Simulation summary

| formula | symmetry | system | functional | remark | result |
|---|---|---|---|---|---|
| rhombohedral Cr2Hf2C3 | R3m | - | PBEsol+DMFT | - | maximum long-time d-shell magnetic moment in the paramagnetic phase 0.349 μ_B; max. instantaneous d moment 1.991 μ_B; m*/m_band 1.300 |
| rhombohedral Co3Pt2Fe3 | R-3m | - | PBEsol+DMFT | - | maximum long-time d-shell magnetic moment in the paramagnetic phase 2.611 μ_B; max. instantaneous d moment 2.817 μ_B |
| monoclinic HfTaRu2O8 | C2/m | - | PBEsol+DMFT | - | maximum long-time d-shell magnetic moment in the paramagnetic phase 1.217 μ_B; max. instantaneous d moment 1.710 μ_B; m*/m_band 2.849 |
| rhombohedral Ag3CuBr8 | R-3m | - | PBEsol+DMFT | - | maximum long-time d-shell magnetic moment in the paramagnetic phase 0.004 μ_B; max. instantaneous d moment 0.211 μ_B; m*/m_band 1.000 |
| Mn2Au4Ni3 | C2/m | - | PBEsol+DMFT | - | maximum long-time d-shell magnetic moment in the paramagnetic phase 3.833 μ_B; max. instantaneous d moment 3.931 μ_B |
| tetragonal Ta5Cr3 | P4/mmm | - | PBEsol+DMFT | - | maximum long-time d-shell magnetic moment in the paramagnetic phase 0.324 μ_B; max. instantaneous d moment 1.888 μ_B; m*/m_band 1.196 |
| Ti4PbC2Se | P-6m2 | on the lattice of Zr4PbC2Se | PBEsol+DMFT | - | maximum long-time d-shell magnetic moment in the paramagnetic phase 0.141 μ_B; max. instantaneous d moment 1.580 μ_B; m*/m_band 1.184 |
| Co3AlCu2 | Amm2 | - | PBEsol+DMFT | - | maximum long-time d-shell magnetic moment in the paramagnetic phase 0.789 μ_B; max. instantaneous d moment 1.559 μ_B; m*/m_band 2.319 |
| Ru6CoCu | Pm-3 | - | PBEsol+DMFT | - | maximum long-time d-shell magnetic moment in the paramagnetic phase 0.709 μ_B; max. instantaneous d moment 1.645 μ_B; m*/m_band 1.552 |
| orthorhombic Ag2FeGeSe4 | Pmn21 | - | PBEsol+DMFT | not the ground state | maximum long-time d-shell magnetic moment in the paramagnetic phase 3.797 μ_B; max. instantaneous d moment 3.854 μ_B |
| orthorhombic Sc2CoAs | Amm2 | +2.4% isotropic strain within the (010) plane | PBEsol+DMFT | - | maximum long-time d-shell magnetic moment in the paramagnetic phase 0.247 μ_B; max. instantaneous d moment 1.454 μ_B; m*/m_band 1.414 |
| tetragonal Ta3Mo4 | I4mm | - | PBEsol+DMFT | - | maximum long-time d-shell magnetic moment in the paramagnetic phase 0.092 μ_B; max. instantaneous d moment 1.752 μ_B; m*/m_band 1.053 |
| Co2Pt2Ni3 | R-3m | -3.6% uniaxial strain along [1-100] | PBEsol+DMFT | - | maximum long-time d-shell magnetic moment in the paramagnetic phase 1.387 μ_B; max. instantaneous d moment 1.827 μ_B; m*/m_band 2.997 |
| tetragonal Ca2Ni4AgAs3 | P-4m2 | - | PBEsol+DMFT | - | maximum long-time d-shell magnetic moment in the paramagnetic phase 0.119 μ_B; max. instantaneous d moment 0.987 μ_B; m*/m_band 1.362 |
| B2 CoGa | Pm-3m | - | PBEsol+DMFT | - | maximum long-time d-shell magnetic moment in the paramagnetic phase 0.213 μ_B; max. instantaneous d moment 1.371 μ_B; m*/m_band 1.490 |
| tetragonal HfFeIr2Co2Ga2 | P-4m2 | - | PBEsol+DMFT | - | maximum long-time d-shell magnetic moment in the paramagnetic phase 2.511 μ_B; max. instantaneous d moment 2.737 μ_B |